Calculated properties

r2SCAN run on BaCa3Zn2 (space group P4mm), (101) surface, ending in Zn over BaCa and, on the other side, ending in Zn over Ca finished: average surface energy of the two slab faces = 0.66 J m-2, average tensile surface stress (τ_11 + τ_22)/2 = 0.2 N/m